First-principles data

trigonal VSiGe (space group P3212) was studied in OFR2 (remark: doubtful: it includes the strain energy of another functional's geometry), where its excess enthalpy over a mechanical mixture of P6222 VSi2 and P6222 VGe2 equals 32.96 meV atom⁻¹.